Relaxed structures from a DFT study of these cases:
- the reaction Ti(OiPr)3* + iPrOH(g) → Ti(OiPr)4* + H* (on O) at a top Ti atom (originally bonded to 5 O) on bare rutile TiO2(110)
- the reaction Ti(OiPr)4* + 4 H* (on O) → Ti vacancy holding 4 H + Ti(OiPr)4(g) at a top Ti atom (originally bonded to 5 O) on bare rutile TiO2(110)
- the reaction Ti* + 4 iPrOH(g) → Ti vacancy holding 4 H + Ti(OiPr)4(g) at a top Ti atom (originally bonded to 5 O) on bare rutile TiO2(110)
- the etch reaction TiO2(s) + 4 iPrOH(g) → Ti(OiPr)4(g) + 2 H2O(g) of bulk TiO2 (P42/mnm)
- a top Ti atom (originally bonded to 5 O) carrying 3 OiPr (the surface has 3 H on its O atoms) on bare rutile TiO2(110)
- a top Ti atom (originally bonded to 5 O) carrying 4 OiPr (the surface has 4 H on its O atoms) on bare rutile TiO2(110)

They can include metastable forms and reference structures, such as a clean host or a free molecule. Learned potentials proposed many of the starting structures, and made any amorphous part.

A slab (C12H44O82Ti36), relaxed in r2SCAN+rVV10 with the first 54 atoms held:
174
Lattice="10.9719 0 0 3.3121 10.4601 0 0 0 30" pbc="T T F"
H 0.693 0.504 6
H 3.074 2.247 6
H 5.455 3.991 6
H 7.835 5.734 6
H 10.216 7.477 6
H 12.597 9.221 6
H 6.201 1.511 6.433
O 2.484 1.582 6.391
O 4.865 3.325 6.391
H 8.581 3.255 6.433
H 10.962 4.998 6.433
O 7.245 5.068 6.391
H 2.371 6.741 6.433
O 9.626 6.812 6.391
H 4.751 8.485 6.433
O 12.007 8.555 6.391
H 7.132 10.228 6.433
O 3.415 10.299 6.391
O 6.676 0.872 7.001
O 9.057 2.615 7.001
O 11.438 4.358 7.001
O 2.846 6.102 7.001
O 5.227 7.845 7.001
O 7.608 9.588 7.001
Ti 0 0 8.27
Ti 5.486 0 8.27
O 9.032 0.152 8.27
O 4.321 1.591 8.27
Ti 2.381 1.743 8.27
Ti 7.867 1.743 8.27
O 11.413 1.895 8.27
O 6.701 3.335 8.27
Ti 4.761 3.487 8.27
Ti 10.247 3.487 8.27
O 2.821 3.639 8.27
O 9.082 5.078 8.27
Ti 1.656 5.23 8.27
Ti 7.142 5.23 8.27
O 5.202 5.382 8.27
O 11.463 6.821 8.27
Ti 4.037 6.973 8.27
Ti 9.523 6.973 8.27
O 7.583 7.125 8.27
O 2.871 8.565 8.27
Ti 6.417 8.717 8.27
Ti 11.903 8.717 8.27
O 9.963 8.869 8.27
O 5.252 10.308 8.27
O 6.676 0.872 9.538
O 9.057 2.615 9.538
O 11.438 4.358 9.538
O 2.846 6.102 9.538
O 5.227 7.845 9.538
O 7.608 9.588 9.538
O 2.387 1.701 10.29
O 4.782 3.47 10.267
O 7.167 5.217 10.282
O 9.553 6.963 10.286
O 11.939 8.708 10.283
O 3.354 10.454 10.305
Ti 5.925 4.297 11.417
Ti 10.794 7.864 11.43
O 8.626 0.715 11.524
O 4.766 1.004 11.547
Ti 3.487 2.516 11.521
O 7.127 2.758 11.538
O 2.418 4.206 11.524
O 9.51 4.515 11.541
O 4.797 5.918 11.51
Ti 8.367 6.078 11.455
O 7.2 7.674 11.52
O 9.574 9.421 11.52
Ti 13.233 9.655 11.52
Ti 6.694 0.849 11.602
O 11.005 2.465 11.551
Ti 9.069 2.589 11.593
Ti 11.464 4.331 11.592
Ti 2.862 6.085 11.599
O 11.89 6.251 11.555
Ti 5.244 7.811 11.576
O 3.308 7.977 11.554
Ti 7.631 9.573 11.577
O 5.694 9.708 11.602
Ti 1.236 0.868 11.75
O 2.407 1.784 12.797
O 4.804 3.471 12.81
O 7.16 5.221 12.804
O 9.537 6.972 12.823
O 11.893 8.72 12.822
O 14.254 10.456 12.863
O 6.722 0.845 13.541
O 9.055 2.611 13.516
O 11.447 4.348 13.54
O 2.859 6.075 13.533
O 5.259 7.712 13.496
O 7.697 9.569 13.526
Ti 4.814 3.417 14.61
Ti 7.161 5.235 14.593
Ti 9.499 7.008 14.617
Ti 11.942 8.747 14.613
Ti 6.369 8.787 14.637
H 2.442 2.847 14.727
Ti 10.288 3.411 14.723
O 5.205 10.143 14.702
Ti 7.843 1.621 14.922
Ti 12.662 5.344 14.922
Ti 4.026 6.926 14.92
O 7.614 7.091 14.893
O 2.821 8.497 14.901
Ti 5.471 0.103 14.956
O 9.055 0.099 14.997
O 4.544 1.673 15.008
O 11.188 1.85 15.035
O 6.739 3.365 14.962
O 2.879 3.679 14.981
O 9.067 5.095 14.973
O 5.256 5.333 14.976
O 11.45 6.822 14.957
O 10.006 8.803 14.992
Ti 0.153 0.02 15.123
O 6.739 0.825 16.086
O 11.449 4.34 16.147
O 2.879 6.077 16.065
O 5.225 7.88 16.072
O 7.541 9.577 16.087
O 9.006 2.686 16.163
H 8.498 3.395 16.572
H 11.904 3.692 16.698
H 7.074 9.922 16.893
H 6.83 5.929 17.017
O 3.708 10.128 16.988
H 8.591 7.639 17.461
H 8.833 0.632 17.59
H 10.715 2.351 17.587
H 9.225 5.982 17.669
Ti 5.054 8.455 17.848
H 1.404 1.835 18.035
C 7.104 6.194 18.053
C 8.528 6.729 18.064
H 12.328 6.77 18.063
C 10.885 0.299 18.196
C 9.392 0.089 18.349
H 5.166 0.732 18.267
C 11.312 1.752 18.27
H 12.472 9.486 18.281
O 6.128 9.921 18.309
H 3.607 5.883 18.546
O 6.2 7.19 18.464
H 7.618 4.166 18.618
O 3.606 7.921 18.792
H 5.912 4.583 18.865
C 6.934 4.962 18.927
H 3.716 10.236 19.023
H 3.946 1.732 19.077
C 12.629 6.573 19.092
H 8.833 6.97 19.086
C 4.57 0.841 19.176
C 3.17 6.633 19.218
H 9.071 0.446 19.332
H 11.149 2.126 19.285
H 12.264 5.581 19.371
C 7.012 10.08 19.419
H 7.646 9.184 19.475
H 12.166 7.312 19.75
H 5.257 0.989 20.011
H 7.151 5.208 19.969
C 3.654 6.392 20.637
H 2.242 0.614 20.654
H 4.741 6.468 20.682
C 6.199 10.193 20.697
H 5.571 9.309 20.835
H 3.36 5.397 20.979
H 3.219 7.134 21.311
H 6.855 10.286 21.565

A slab (C12H44O82Ti36), relaxed in r2SCAN+rVV10 with the first 54 atoms held:
174
Lattice="10.9719 0 0 3.3121 10.4601 0 0 0 30" pbc="T T F"
H 0.693 0.504 6
H 3.074 2.247 6
H 5.455 3.991 6
H 7.835 5.734 6
H 10.216 7.477 6
H 12.597 9.221 6
H 6.201 1.511 6.433
O 2.484 1.582 6.391
O 4.865 3.325 6.391
H 8.581 3.255 6.433
H 10.962 4.998 6.433
O 7.245 5.068 6.391
H 2.371 6.741 6.433
O 9.626 6.812 6.391
H 4.751 8.485 6.433
O 12.007 8.555 6.391
H 7.132 10.228 6.433
O 3.415 10.299 6.391
O 6.676 0.872 7.001
O 9.057 2.615 7.001
O 11.438 4.358 7.001
O 2.846 6.102 7.001
O 5.227 7.845 7.001
O 7.608 9.588 7.001
Ti 0 0 8.27
Ti 5.486 0 8.27
O 9.032 0.152 8.27
O 4.321 1.591 8.27
Ti 2.381 1.743 8.27
Ti 7.867 1.743 8.27
O 11.413 1.895 8.27
O 6.701 3.335 8.27
Ti 4.761 3.487 8.27
Ti 10.247 3.487 8.27
O 2.821 3.639 8.27
O 9.082 5.078 8.27
Ti 1.656 5.23 8.27
Ti 7.142 5.23 8.27
O 5.202 5.382 8.27
O 11.463 6.821 8.27
Ti 4.037 6.973 8.27
Ti 9.523 6.973 8.27
O 7.583 7.125 8.27
O 2.871 8.565 8.27
Ti 6.417 8.717 8.27
Ti 11.903 8.717 8.27
O 9.963 8.869 8.27
O 5.252 10.308 8.27
O 6.676 0.872 9.538
O 9.057 2.615 9.538
O 11.438 4.358 9.538
O 2.846 6.102 9.538
O 5.227 7.845 9.538
O 7.608 9.588 9.538
O 2.387 1.701 10.29
O 4.781 3.471 10.268
O 7.166 5.217 10.282
O 9.553 6.963 10.285
O 11.938 8.708 10.282
O 3.354 10.454 10.304
Ti 5.929 4.292 11.417
Ti 10.799 7.858 11.429
O 8.625 0.715 11.523
O 4.765 1.003 11.546
Ti 3.491 2.511 11.521
O 7.126 2.757 11.537
O 2.418 4.207 11.525
O 9.51 4.515 11.541
O 4.797 5.918 11.512
Ti 8.368 6.076 11.455
O 7.199 7.673 11.521
O 9.574 9.421 11.521
Ti 13.237 9.651 11.52
Ti 6.701 0.847 11.601
O 11.004 2.465 11.552
Ti 9.074 2.59 11.592
Ti 11.47 4.333 11.591
Ti 2.872 6.083 11.597
O 11.889 6.25 11.554
Ti 5.249 7.814 11.578
O 3.308 7.976 11.554
Ti 7.638 9.573 11.58
O 5.694 9.708 11.603
Ti 1.237 0.866 11.749
O 2.407 1.784 12.797
O 4.803 3.47 12.811
O 7.161 5.221 12.804
O 9.536 6.973 12.822
O 11.893 8.719 12.82
O 14.254 10.456 12.86
O 6.721 0.846 13.542
O 9.052 2.612 13.515
O 11.45 4.349 13.54
O 2.861 6.074 13.534
O 5.26 7.715 13.499
O 7.696 9.57 13.528
Ti 4.814 3.415 14.61
Ti 7.161 5.235 14.592
Ti 9.497 7.007 14.615
Ti 11.943 8.745 14.61
Ti 6.366 8.794 14.642
H 2.442 2.847 14.723
Ti 10.29 3.409 14.72
O 5.204 10.144 14.712
Ti 7.844 1.62 14.921
Ti 12.661 5.344 14.923
Ti 4.026 6.923 14.918
O 7.615 7.088 14.896
O 2.821 8.496 14.901
Ti 5.475 0.102 14.958
O 9.052 0.099 14.993
O 4.543 1.672 15.01
O 11.188 1.853 15.031
O 6.738 3.366 14.965
O 2.879 3.677 14.987
O 9.067 5.095 14.97
O 5.253 5.333 14.971
O 11.451 6.82 14.957
O 10.01 8.802 14.99
Ti 0.146 0.02 15.131
O 6.74 0.824 16.087
O 11.447 4.342 16.147
O 2.881 6.075 16.066
O 5.228 7.88 16.081
O 7.555 9.562 16.085
O 9.006 2.688 16.161
H 8.497 3.403 16.559
H 11.903 3.69 16.692
H 7.109 9.876 16.912
H 6.779 5.882 16.97
O 3.66 10.15 16.981
H 8.817 0.654 17.632
H 10.678 2.371 17.6
H 8.548 7.51 17.602
H 9.142 5.836 17.738
Ti 5.061 8.399 17.867
H 1.381 1.868 17.984
C 7.009 6.066 18.035
H 12.27 6.824 18.018
H 3.741 1.834 18.077
C 8.439 6.568 18.147
C 10.877 0.318 18.198
H 5.139 0.782 18.333
C 11.301 1.774 18.262
H 12.46 9.514 18.334
O 6.125 9.859 18.297
C 9.387 0.116 18.388
H 7.437 3.984 18.475
O 6.105 7.049 18.474
H 3.516 5.88 18.557
H 5.737 4.441 18.667
C 4.266 1.227 18.817
C 6.765 4.78 18.808
O 3.568 7.92 18.762
H 3.727 10.252 19.014
C 12.548 6.633 19.055
C 3.086 6.653 19.207
H 8.697 6.743 19.195
H 11.174 2.145 19.282
H 12.152 5.654 19.339
C 3.352 0.147 19.379
H 9.087 0.486 19.373
H 4.617 1.88 19.619
H 12.091 7.391 19.696
H 8.232 9.205 19.832
H 2.511 0.627 19.902
H 6.936 4.945 19.874
C 7.395 9.687 20.342
C 3.541 6.429 20.638
H 4.63 6.464 20.696
H 6.73 8.908 20.718
H 3.205 5.455 21
H 7.784 10.255 21.189
H 3.127 7.202 21.288

A slab (C12H44O82Ti36), relaxed in r2SCAN+rVV10 with the first 54 atoms held:
174
Lattice="10.9719 0 0 3.3121 10.4601 0 0 0 30" pbc="T T F"
H 0.693 0.504 6
H 3.074 2.247 6
H 5.455 3.991 6
H 7.835 5.734 6
H 10.216 7.477 6
H 12.597 9.221 6
H 6.201 1.511 6.433
O 2.484 1.582 6.391
O 4.865 3.325 6.391
H 8.581 3.255 6.433
H 10.962 4.998 6.433
O 7.245 5.068 6.391
H 2.371 6.741 6.433
O 9.626 6.812 6.391
H 4.751 8.485 6.433
O 12.007 8.555 6.391
H 7.132 10.228 6.433
O 3.415 10.299 6.391
O 6.676 0.872 7.001
O 9.057 2.615 7.001
O 11.438 4.358 7.001
O 2.846 6.102 7.001
O 5.227 7.845 7.001
O 7.608 9.588 7.001
Ti 0 0 8.27
Ti 5.486 0 8.27
O 9.032 0.152 8.27
O 4.321 1.591 8.27
Ti 2.381 1.743 8.27
Ti 7.867 1.743 8.27
O 11.413 1.895 8.27
O 6.701 3.335 8.27
Ti 4.761 3.487 8.27
Ti 10.247 3.487 8.27
O 2.821 3.639 8.27
O 9.082 5.078 8.27
Ti 1.656 5.23 8.27
Ti 7.142 5.23 8.27
O 5.202 5.382 8.27
O 11.463 6.821 8.27
Ti 4.037 6.973 8.27
Ti 9.523 6.973 8.27
O 7.583 7.125 8.27
O 2.871 8.565 8.27
Ti 6.417 8.717 8.27
Ti 11.903 8.717 8.27
O 9.963 8.869 8.27
O 5.252 10.308 8.27
O 6.676 0.872 9.538
O 9.057 2.615 9.538
O 11.438 4.358 9.538
O 2.846 6.102 9.538
O 5.227 7.845 9.538
O 7.608 9.588 9.538
O 2.383 1.707 10.291
O 4.78 3.474 10.267
O 7.166 5.221 10.284
O 9.547 6.964 10.288
O 11.935 8.71 10.281
O 3.35 10.456 10.302
Ti 5.934 4.286 11.42
Ti 10.799 7.857 11.432
O 8.632 0.721 11.52
O 4.767 1.009 11.535
Ti 3.488 2.522 11.522
Ti 9.086 2.597 11.535
O 7.132 2.762 11.527
O 2.414 4.205 11.531
O 9.505 4.511 11.544
O 4.796 5.917 11.519
Ti 8.358 6.089 11.457
O 7.203 7.678 11.535
O 9.567 9.424 11.526
Ti 13.235 9.646 11.516
Ti 6.699 0.842 11.587
O 10.996 2.465 11.562
Ti 11.465 4.348 11.629
Ti 2.886 6.084 11.586
O 11.886 6.251 11.556
Ti 5.252 7.817 11.643
O 3.302 7.976 11.559
Ti 7.626 9.585 11.568
O 5.691 9.715 11.592
Ti 1.243 0.866 11.743
O 2.411 1.779 12.797
O 4.812 3.46 12.811
O 7.16 5.215 12.81
O 9.538 6.963 12.829
O 11.878 8.721 12.815
O 14.258 10.455 12.857
O 6.732 0.868 13.527
O 9.04 2.622 13.53
O 2.869 6.072 13.532
O 5.262 7.734 13.512
O 7.662 9.604 13.522
O 11.445 4.356 13.551
Ti 4.82 3.401 14.613
Ti 7.163 5.242 14.598
Ti 9.508 6.986 14.622
Ti 11.938 8.75 14.609
Ti 7.915 1.671 14.727
H 2.437 2.861 14.724
Ti 10.345 3.399 14.808
O 2.815 8.5 14.82
Ti 6.413 8.801 14.8
O 5.2 10.168 14.767
O 9.009 0.121 14.923
Ti 1.723 5.37 14.897
Ti 4.074 6.94 14.944
O 7.606 7.101 14.882
O 11.195 1.858 15.008
O 6.754 3.362 14.986
O 2.89 3.688 14.969
O 9.062 5.114 14.987
O 5.266 5.338 14.991
O 11.44 6.836 14.954
O 9.983 8.836 14.965
Ti 8.701 10.436 14.952
O 4.622 1.681 15.053
Ti 3.472 10.434 15.075
O 7.54 9.6 16.043
O 2.875 6.104 16.064
O 5.211 7.894 16.114
O 6.785 0.816 16.188
O 9.015 2.67 16.157
O 11.476 4.351 16.168
H 8.489 3.38 16.54
H 6.341 1.467 16.743
H 11.959 3.74 16.74
H 2.959 1.395 16.809
O 3.496 10.053 16.933
H 7.03 6.093 17.071
H 12.759 8.287 17.145
H 9.476 0.726 17.227
H 8.798 7.876 17.204
H 11.356 9.42 17.181
H 9.477 6.236 17.499
H 1.459 1.871 17.61
C 2.543 1.809 17.73
C 12.299 9.135 17.658
C 13.265 10.33 17.707
H 2.954 2.813 17.878
C 8.804 7.015 17.877
Ti 5.154 8.588 17.938
C 7.39 6.476 18.044
H 4.819 0.29 18.213
H 12.753 6.123 18.304
O 6.534 7.518 18.433
H 4.204 5.774 18.654
H 12.059 8.773 18.659
H 8.019 4.539 18.76
H 9.19 7.355 18.841
O 3.792 7.78 18.805
O 5.624 10.107 18.76
C 2.889 0.918 18.915
C 10.287 0.29 19.127
C 4.393 0.77 19.097
H 10.949 1.156 19.137
H 6.327 4.93 19.129
C 7.335 5.34 19.054
H 4.859 1.748 19.245
C 2.189 6.069 19.312
C 3.657 6.459 19.32
H 9.352 0.57 19.619
H 2.076 5.047 19.683
H 14.06 9.942 19.692
H 2.458 1.352 19.83
H 4.615 0.146 19.964
H 7.637 5.698 20.04
H 12.59 6.734 19.965
C 4.255 6.408 20.716
H 5.293 6.738 20.698
H 4.215 5.392 21.115
H 3.691 7.065 21.382

A slab (C12H44O82Ti36), relaxed in r2SCAN+rVV10 with the first 54 atoms held:
174
Lattice="10.9719 0 0 3.3121 10.4601 0 0 0 30" pbc="T T F"
H 0.693 0.504 6
H 3.074 2.247 6
H 5.455 3.991 6
H 7.835 5.734 6
H 10.216 7.477 6
H 12.597 9.221 6
H 6.201 1.511 6.433
O 2.484 1.582 6.391
O 4.865 3.325 6.391
H 8.581 3.255 6.433
H 10.962 4.998 6.433
O 7.245 5.068 6.391
H 2.371 6.741 6.433
O 9.626 6.812 6.391
H 4.751 8.485 6.433
O 12.007 8.555 6.391
H 7.132 10.228 6.433
O 3.415 10.299 6.391
O 6.676 0.872 7.001
O 9.057 2.615 7.001
O 11.438 4.358 7.001
O 2.846 6.102 7.001
O 5.227 7.845 7.001
O 7.608 9.588 7.001
Ti 0 0 8.27
Ti 5.486 0 8.27
O 9.032 0.152 8.27
O 4.321 1.591 8.27
Ti 2.381 1.743 8.27
Ti 7.867 1.743 8.27
O 11.413 1.895 8.27
O 6.701 3.335 8.27
Ti 4.761 3.487 8.27
Ti 10.247 3.487 8.27
O 2.821 3.639 8.27
O 9.082 5.078 8.27
Ti 1.656 5.23 8.27
Ti 7.142 5.23 8.27
O 5.202 5.382 8.27
O 11.463 6.821 8.27
Ti 4.037 6.973 8.27
Ti 9.523 6.973 8.27
O 7.583 7.125 8.27
O 2.871 8.565 8.27
Ti 6.417 8.717 8.27
Ti 11.903 8.717 8.27
O 9.963 8.869 8.27
O 5.252 10.308 8.27
O 6.676 0.872 9.538
O 9.057 2.615 9.538
O 11.438 4.358 9.538
O 2.846 6.102 9.538
O 5.227 7.845 9.538
O 7.608 9.588 9.538
O 2.382 1.703 10.287
O 4.786 3.474 10.266
O 7.169 5.218 10.285
O 9.548 6.958 10.285
O 11.945 8.71 10.279
O 3.348 10.454 10.306
Ti 5.941 4.284 11.419
Ti 10.799 7.86 11.425
O 8.634 0.718 11.537
O 4.762 1.004 11.54
Ti 3.49 2.519 11.518
O 2.415 4.204 11.517
O 4.801 5.925 11.512
Ti 8.345 6.109 11.462
O 7.191 7.67 11.524
Ti 5.235 7.834 11.543
O 9.564 9.416 11.513
Ti 13.227 9.656 11.522
Ti 6.713 0.841 11.648
O 11.01 2.473 11.565
Ti 9.074 2.6 11.646
O 7.13 2.76 11.553
Ti 11.435 4.344 11.577
O 9.515 4.516 11.55
Ti 2.883 6.059 11.564
O 11.896 6.255 11.552
O 3.306 7.972 11.56
Ti 7.641 9.598 11.57
O 5.686 9.706 11.591
Ti 1.236 0.88 11.742
O 2.414 1.775 12.792
O 4.789 3.479 12.798
O 7.165 5.219 12.813
O 9.539 6.975 12.819
O 11.88 8.723 12.804
O 14.269 10.449 12.869
O 6.709 0.839 13.535
O 9.067 2.616 13.541
O 2.873 6.036 13.542
O 5.257 7.734 13.506
O 7.682 9.578 13.515
O 11.45 4.373 13.553
Ti 4.783 3.432 14.599
Ti 7.179 5.217 14.607
Ti 9.488 7.014 14.614
Ti 11.935 8.781 14.601
Ti 12.548 5.303 14.737
Ti 6.429 8.807 14.662
H 2.416 2.866 14.806
Ti 4.096 6.966 14.825
O 2.813 8.437 14.833
O 5.213 10.126 14.779
Ti 5.53 0.14 14.95
O 9.055 0.091 14.945
Ti 10.221 3.337 14.94
O 6.706 3.375 14.933
O 7.599 7.107 14.873
O 4.538 1.69 15
Ti 7.883 1.731 15.01
O 2.864 3.713 14.987
O 9.063 5.129 14.971
O 5.233 5.349 14.959
O 11.454 6.817 14.964
O 10.003 8.807 14.976
Ti 0.151 0.016 15.069
O 11.273 1.843 15.059
O 6.737 0.832 16.111
O 9 2.659 16.105
O 5.201 7.869 16.084
O 7.577 9.571 16.087
O 11.482 4.356 16.168
O 2.877 6.078 16.151
H 12.031 3.758 16.691
H 2.519 6.705 16.792
H 7.107 9.904 16.892
O 3.482 10.021 16.947
H 3.241 1.854 16.978
H 6.853 6.032 16.968
H 12.385 8.609 17.021
H 9.585 0.864 17.216
H 8.633 7.709 17.429
H 1.553 1.801 17.482
H 9.254 6.041 17.628
H 11.233 9.81 17.644
C 13.309 10.451 17.725
C 2.577 1.914 17.843
Ti 5.052 8.475 17.846
C 12.221 9.372 17.791
C 7.14 6.262 18.008
C 8.565 6.794 18.023
O 6.013 10.009 18.21
H 2.702 2.896 18.31
H 5.04 0.846 18.437
H 7.654 4.223 18.463
O 6.248 7.261 18.451
H 12.535 6.077 18.599
O 3.602 7.798 18.722
H 12.246 8.834 18.737
C 2.914 0.807 18.831
H 5.958 4.623 18.773
C 6.981 4.999 18.836
H 4.024 5.814 19.008
H 8.865 7.031 19.047
C 10.412 0.449 19.112
H 11.083 1.305 19.06
C 4.361 0.883 19.294
C 3.467 6.615 19.511
C 2 6.222 19.589
H 9.518 0.757 19.659
H 2.251 0.87 19.703
H 3.229 10.102 19.671
H 4.54 1.82 19.827
H 7.217 5.199 19.884
H 4.594 0.051 19.96
H 1.899 5.284 20.139
H 12.395 6.987 20.114
H 5.114 7.121 20.805
C 4.062 6.851 20.888
H 3.524 7.658 21.392
H 3.982 5.95 21.5

A slab (C12H44O82Ti36), relaxed in r2SCAN+rVV10 with the first 54 atoms held:
174
Lattice="10.9719 0 0 3.3121 10.4601 0 0 0 30" pbc="T T F"
H 0.693 0.504 6
H 3.074 2.247 6
H 5.455 3.991 6
H 7.835 5.734 6
H 10.216 7.477 6
H 12.597 9.221 6
H 6.201 1.511 6.433
O 2.484 1.582 6.391
O 4.865 3.325 6.391
H 8.581 3.255 6.433
H 10.962 4.998 6.433
O 7.245 5.068 6.391
H 2.371 6.741 6.433
O 9.626 6.812 6.391
H 4.751 8.485 6.433
O 12.007 8.555 6.391
H 7.132 10.228 6.433
O 3.415 10.299 6.391
O 6.676 0.872 7.001
O 9.057 2.615 7.001
O 11.438 4.358 7.001
O 2.846 6.102 7.001
O 5.227 7.845 7.001
O 7.608 9.588 7.001
Ti 0 0 8.27
Ti 5.486 0 8.27
O 9.032 0.152 8.27
O 4.321 1.591 8.27
Ti 2.381 1.743 8.27
Ti 7.867 1.743 8.27
O 11.413 1.895 8.27
O 6.701 3.335 8.27
Ti 4.761 3.487 8.27
Ti 10.247 3.487 8.27
O 2.821 3.639 8.27
O 9.082 5.078 8.27
Ti 1.656 5.23 8.27
Ti 7.142 5.23 8.27
O 5.202 5.382 8.27
O 11.463 6.821 8.27
Ti 4.037 6.973 8.27
Ti 9.523 6.973 8.27
O 7.583 7.125 8.27
O 2.871 8.565 8.27
Ti 6.417 8.717 8.27
Ti 11.903 8.717 8.27
O 9.963 8.869 8.27
O 5.252 10.308 8.27
O 6.676 0.872 9.538
O 9.057 2.615 9.538
O 11.438 4.358 9.538
O 2.846 6.102 9.538
O 5.227 7.845 9.538
O 7.608 9.588 9.538
O 0.03 0.007 10.302
O 2.382 1.717 10.293
O 4.766 3.475 10.279
O 7.16 5.227 10.29
O 9.535 6.971 10.287
O 11.931 8.726 10.279
Ti 5.913 4.309 11.414
Ti 10.769 7.888 11.408
Ti 3.47 2.534 11.539
O 7.12 2.772 11.527
O 2.411 4.208 11.533
Ti 11.468 4.347 11.526
O 9.509 4.529 11.536
O 4.798 5.93 11.539
Ti 8.367 6.068 11.463
O 11.875 6.25 11.52
O 3.31 7.99 11.534
Ti 13.222 9.653 11.523
O 8.624 0.718 11.553
Ti 6.661 0.888 11.639
O 4.747 1.013 11.56
O 10.999 2.471 11.557
Ti 9.079 2.57 11.566
Ti 2.846 6.126 11.633
O 7.194 7.678 11.552
Ti 5.264 7.81 11.603
O 9.575 9.429 11.559
O 5.691 9.718 11.581
Ti 1.245 0.831 11.693
Ti 7.63 9.572 11.687
O 2.385 1.765 12.811
O 4.783 3.486 12.82
O 7.154 5.234 12.82
O 9.548 6.978 12.828
O 11.933 8.664 12.798
O 3.318 10.426 12.856
O 6.668 0.895 13.545
O 9.02 2.663 13.492
O 11.467 4.384 13.526
O 2.831 6.119 13.522
O 5.243 7.804 13.528
O 7.638 9.582 13.571
H 1.258 2.046 14.183
Ti 4.745 3.512 14.613
Ti 7.146 5.247 14.605
Ti 9.57 6.974 14.613
Ti 11.977 8.709 14.582
O 11.412 1.933 14.713
Ti 10.182 3.518 14.679
O 8.985 0.086 14.814
Ti 1.747 5.158 14.813
Ti 7.8 1.666 14.915
O 9.103 5.085 14.876
O 5.252 5.361 14.93
Ti 4.172 7.045 14.905
O 6.718 3.382 14.982
O 2.99 3.837 14.99
O 11.467 6.836 14.984
O 7.664 7.059 14.975
O 2.851 8.557 15.017
Ti 6.421 8.795 14.991
O 10.027 8.819 14.97
O 5.134 10.147 15.013
Ti 8.84 10.381 15.039
Ti 0.065 0.057 15.087
H 3.472 1.433 15.079
O 4.42 1.636 15.069
O 9.214 2.513 16.043
O 6.741 0.854 16.099
O 11.44 4.327 16.068
O 5.297 7.743 16.08
O 7.629 9.586 16.118
O 2.846 6.129 16.184
H 2.366 6.795 16.69
H 11.702 3.738 16.814
O 10.715 0.325 16.94
H 7.844 4.675 16.941
H 4.196 9.094 17.19
H 9.944 5.945 17.373
H 12.646 8.615 17.412
H 8.499 6.982 17.602
H 2.884 3.98 17.791
C 3.518 9.703 17.792
Ti 9.755 2.248 17.856
C 8.168 4.881 17.975
C 9.052 6.118 17.983
H 3.107 2.259 18.152
O 11.5 2.721 18.21
C 13.329 8.827 18.242
H 10.251 9.866 18.267
O 8.901 3.751 18.389
H 6.33 5.889 18.458
H 1.836 0.376 18.63
H 6.939 1.85 18.648
C 2.837 3.226 18.581
H 2.747 7.881 18.628
H 6.31 4.148 18.794
C 6.924 5.05 18.83
O 8.837 1.113 18.917
H 11.988 5.272 18.904
H 9.377 6.343 19.001
H 12.745 9.314 19.019
C 4.31 10.229 18.971
C 1.446 3.183 19.196
C 7.473 1.193 19.346
H 3.575 3.488 19.344
C 10.157 10.273 19.274
H 4.706 9.38 19.534
H 9.093 10.339 19.513
H 0.369 0.359 19.64
C 11.983 4.542 19.717
H 7.198 5.245 19.869
H 1.439 2.457 20.02
H 10.63 9.594 19.987
H 10.974 4.496 20.128
H 1.696 4.886 20.495
C 7.432 1.788 20.741
H 7.905 2.771 20.747
H 6.399 1.896 21.079
H 7.96 1.137 21.441

A molecule (C12H28O4Ti), relaxed in r2SCAN+rVV10:
45
C12H28O4Ti
Ti 0.011 0.019 0.215
O 1.015 0.868 -1.022
C 2.288 1.404 -1.319
C 3.006 1.811 -0.042
C 2.117 2.567 -2.281
H 2.868 0.614 -1.819
H 3.095 0.962 0.636
H 2.444 2.598 0.466
H 4.006 2.188 -0.264
H 1.543 3.365 -1.805
H 1.583 2.246 -3.176
H 3.088 2.968 -2.577
O -1.131 -1.058 -0.676
C -2.427 -1.62 -0.684
C -2.375 -2.959 -1.401
C -2.963 -1.745 0.733
H -3.077 -0.94 -1.254
H -3.373 -3.393 -1.478
H -1.738 -3.654 -0.85
H -1.967 -2.838 -2.404
H -2.331 -2.422 1.313
H -3.981 -2.14 0.73
H -2.967 -0.773 1.229
O 1.069 -0.94 1.324
C 1.769 -2.169 1.327
C 2.407 -2.415 -0.031
C 0.827 -3.292 1.726
H 2.559 -2.079 2.085
H 1.632 -2.504 -0.797
H 3.067 -1.588 -0.3
H 2.993 -3.337 -0.026
H 0.359 -3.074 2.687
H 1.363 -4.24 1.805
H 0.043 -3.399 0.973
O -0.907 1.203 1.226
C -1.607 2.423 1.077
C -0.629 3.584 1.134
C -2.41 2.415 -0.215
H -2.298 2.494 1.929
H -1.158 4.539 1.097
H 0.054 3.532 0.283
H -0.044 3.544 2.053
H -1.735 2.337 -1.072
H -2.993 3.332 -0.318
H -3.095 1.566 -0.236
